- copper(II) metasilicate (CuSiO3) in #51, P_Si, with 25% phosphorus: HSE12s (remark: not the ground state) theoretical ε(lowest unoccupied) − ε(highest occupied) 0.000 eV, total spin magnetic moment of the cell 3 Bohr magnetons, max. atomic spin moment ms 0.612 Bohr magnetons
- Ga2Al3N5 in #160, V_N^× (site 1 of 5), simulation box of 40 atoms: HSE theoretical ε(lowest unoccupied) − ε(highest occupied) 0.000 eV
- Ba3NiO4 in #167, Ti_Ni, 1/4 substitution: DD-RSH-CAM theoretical ε(lowest unoccupied) − ε(highest occupied) 1.383 eV, total spin magnetic moment of the cell 6 Bohr magnetons, max. atomic spin moment ms 1.789 Bohr magnetons
- stannite Cu2ZnGeSe4 in I-42m, Sb substituting for Ge, 1 in 4: HSE theoretical ε(lowest unoccupied) − ε(highest occupied) 0.000 eV
- K2BC3N3 in #43, O_N (5-fold site), 1/12 substitution: HSE theoretical ε(lowest unoccupied) − ε(highest occupied) 2.440 eV, total spin magnetic moment of the cell 1 Bohr magnetons, max. atomic spin moment ms 0.219 Bohr magnetons
- Fr2KNiF6 in I4/mmm, neutral Ni interstitial, 30-atom cell: HSE theoretical ε(lowest unoccupied) − ε(highest occupied) 0.000 eV, total spin magnetic moment of the cell 7 Bohr magnetons, max. atomic spin moment ms 1.785 Bohr magnetons
- wolframite-type magnesium molybdate, P_O (next to 1 Mg and 2 Mo), with 6.25% phosphorus: TPSSh theoretical ε(lowest unoccupied) − ε(highest occupied) 1.142 eV, total spin magnetic moment of the cell 1 Bohr magnetons, max. atomic spin moment ms 0.759 Bohr magnetons
- ilmenite-type magnesium metagermanate in #148, Au_Ge, 1/14 substitution: HSE theoretical ε(lowest unoccupied) − ε(highest occupied) 2.249 eV, total spin magnetic moment of the cell 1 Bohr magnetons, max. atomic spin moment ms 0.393 Bohr magnetons